Calculations on SrRh2Sn2 intermetallic [I4/mmm, #139] with MS-PBEl yield a theoretical energy gap of 0.00 eV.